## SiO₂/Si₃N₄, N dangling bond (backed by two Si) with Se in place of the N (charge +2; 5.3 Å into the amorphous Si3N4 from the interface; nearest its centre are Se at 0.0 Å, N at 1.9 Å and Si at 2.3 Å) in a stack
PBEsol on HSE06 geometries results
remark: atoms' shifts narrowly missed their lab check; one small model of the interface
defect-induced N 1s core-level binding energy shift (initial-state approximation, single atom at 3.5 Å from the defect centre, higher-valued of 2 groups there): 1.32 eV
initial-state N 1s binding energy shift due to the defect, for a single atom 3.6 Å from the defect centre: 0.83 eV
initial-state Si 2p binding energy shift due to the defect, for a single atom 3.6 Å from the defect centre: 0.83 eV

## SiO₂/GaN system (polar GaN orientations), O vacancy (charge 0; 0.7 Å into the amorphous SiO2 from the interface at the Ga face (0001) of GaN; nearest its centre are Si at 1.7 Å, Ga at 1.8 Å and O at 2.3 Å) in a stack
PBEsol on HSE06 geometries results
remark: atoms' shifts narrowly missed their lab check; one small model of the interface
initial-state N 1s binding energy shift due to the defect, for a single atom 2.9 Å from the defect centre: -0.15 eV
initial-state Ga 2p binding energy shift due to the defect, for a single atom 3.0 Å from the defect centre: 0.03 eV
initial-state O 1s binding energy shift due to the defect, for a single atom 3.0 Å from the defect centre: -0.18 eV
initial-state N 1s binding energy shift due to the defect, for a single atom 3.1 Å from the defect centre: 0.20 eV
initial-state O 1s binding energy shift due to the defect, for a single atom 3.2 Å from the defect centre: 0.07 eV
initial-state Ga 2p binding energy shift due to the defect, for a single atom 3.3 Å from the defect centre: 0.08 eV

## TiN(111)/orthorhombic Hf₀.₅Zr₀.₅O₂/TiN(111) stack with 5.6 additional O atoms per nm², interstitial O (1.2 Å outside the electrode's outer plane that the polarization points towards; nearest its centre are O at 0.0 Å, Hf at 2.0 Å and Ti at 2.1 Å) in a stack
PBEsol on r2SCAN geometries results
remark: atoms' shifts narrowly missed their lab check; one small model of the interface; the oxide has a head-to-head domain wall; includes a wider rearrangement of the stack; atoms move off their sites
initial-state N 1s binding energy shift due to the defect, for a single atom 3.0 Å from the defect centre: 0.00 eV
initial-state O 1s binding energy shift due to the defect, for a single atom 3.0 Å from the defect centre: -0.04 eV
initial-state O 1s binding energy shift due to the defect, for a single atom 3.1 Å from the defect centre: 0.02 eV
average initial-state O 1s BE shift due to the defect for 3 atoms 3.2 Å from its center: 0.00 eV
initial-state Ti 2p binding energy shift due to the defect, for a single atom 3.5 Å from the defect centre: 0.00 eV